Simulation summary

B6O (space group #166) by r²SCAN → formation energy -0.75 eV/atom